Simulation summary

Formula	Symmetry	Case	Theory	Result
SnSiO4	Cmmm	-0.5% equibiaxial strain in (001)	PBEsol	unit-cell parameter a 6.247 Å; lattice parameter b 6.404 Å; unit cell dimension c 2.967 Å; ρ 5.899 g/cm³; average nearest-neighbour interatomic distance 1.839 Å; minimum first-shell distance around Si 1.761 Å
NaYAsBr	R3m	+1% biaxial strain in the (0001) plane	PBE	calculated Eg 2.26 eV